Simulation summary

Calculations on a neutral H vacancy (V_H) in HLi4P [C2/c] (24-atom cell) with r²SCAN yield a net spin moment of the cell of 1 μB and a largest spin moment on one atom of 0.038 μB.
With PBEsol, we obtain for a neutral Ta vacancy (site 1 of 2) in KLiTa2O6 [R3] (30-atom cell) a net spin moment of the cell of 5 μB and a largest spin moment on one atom of 0.977 μB.
Calculations on a neutral As vacancy (V_As) (next to 1 Al and 3 Ga) in AlAs3Ga2 [P3m1] (24-atom cell) with PBE (remark: doubtful) yield a net spin moment of the cell of 0.270 μB and a largest spin moment on one atom of 0.025 μB.
With PBEsol, we obtain for a neutral Al-on-P antisite (site 3 of 3) in Ga4Al2P3As3 [P3m1] (36-atom cell) (remark: doubtful: the moment doesn't fit the electron count, so bands are partly filled on this k-mesh) a net spin moment of the cell of 0.646 μB and a largest spin moment on one atom of 0.047 μB.
With RPBE+D3, we obtain for a neutral P vacancy (V_P) (site 8 of 8) in Al7GaP8 [R3m] (48-atom cell) (remark: doubtful) a net spin moment of the cell of 1 μB.
Calculations on Pb substituting for Sc in O3-NaScO2 [R-3m] (1 in 7) with LDA yield a net spin moment of the cell of 0.926 μB and a largest spin moment on one atom of 0.211 μB.
With PBEsol, we obtain for a neutral In vacancy (V_In) (next to 4 As) in AlAsInSb [P3m1] (36-atom cell) (remark: doubtful) a net spin moment of the cell of 0.484 μB and a largest spin moment on one atom of 0.056 μB.
Calculations on a neutral K vacancy (V_K) (10-fold site) in K4P2Zn [R-3m] (28-atom cell) with PBEsol+D3 yield a net spin moment of the cell of 0.997 μB and a largest spin moment on one atom of 0.136 μB.
Calculations on neutral H at an interstitial site (H_i) in C4Si3Ti [R3m] (32-atom cell) with PBE (remark: doubtful) yield a net spin moment of the cell of 0.004 μB and a largest spin moment on one atom of 0.001 μB.
With PBEsol, we obtain for an As atom occupying a Te lattice site (As_Te) (next to 3 Cd and 1 Mg) in Cd5MgSe3Te3 [P3m1] (1 in 9) (remark: doubtful) a net spin moment of the cell of 0.481 μB and a largest spin moment on one atom of 0.058 μB.
Calculations on a C atom occupying a N lattice site (C_N) (site 4 of 4) in B5InN6 [Cm] (16.7% C) with LDA yield a net spin moment of the cell of 0.901 μB and a largest spin moment on one atom of 0.499 μB.
With LAK, we obtain for an Y atom occupying a Sr lattice site (Y_Sr) (12-fold site) in Ruddlesden–Popper O7Sr3Ti2 (1 in 6) (remark: doubtful: the moment doesn't fit the electron count, so bands are partly filled on this k-mesh) a net spin moment of the cell of 0.750 μB and a largest spin moment on one atom of 0.182 μB.
With PBEsol, we obtain for a neutral Ga vacancy (Vac_Ga) in GaMg2P4V [I-4] (32-atom cell) a net spin moment of the cell of 3 μB and a largest spin moment on one atom of 0.819 μB.
Calculations on Ca substituting for La (site 1 of 3) in Cs3La3Si2I4 [Cc] (1 in 6) with PBEsol (remark: doubtful) yield a net spin moment of the cell of 0.000 μB and a largest spin moment on one atom of 0.000 μB.
With PBEsol, we obtain for a neutral Zn vacancy (site 2 of 2) in MgZn2O3 [P31m] (36-atom cell) (remark: doubtful: the moment doesn't fit the electron count, so bands are partly filled on this k-mesh) a net spin moment of the cell of 1.886 μB and a largest spin moment on one atom of 0.240 μB.
Calculations on a Cu atom occupying a Ni lattice site (Cu_Ni) in NiO [R-3m] (1 in 14) with PBE+U yield a net spin moment of the cell of 1 μB and a largest spin moment on one atom of 1.667 μB.